Computed values

product complex of the gas-phase reaction Ta(N(CH3)2)5 + SiH3OH → Ta(N(CH3)2)4(OSiH3) + HN(CH3)2, singlet; second reactant: a molecular model of a lone silanol, in its smallest model; surface modeled: silica | ωB97X-D3(BJ) | d(Ta–N) for the bond broken by the reaction: 2.46 angstrom | bond order (Mayer) of the Ta–N bond broken on going from reactants to products: 0.31 | d(H–O) for the bond broken by the reaction: 2.21 angstrom | bond order (Mayer) of the H–O bond broken on going from reactants to products: 0.00 | distance between the Ta and O atoms that become bonded in the reaction: 2.01 angstrom | Mayer bond order (MBO) of the Ta–O bond created during the reaction: 0.78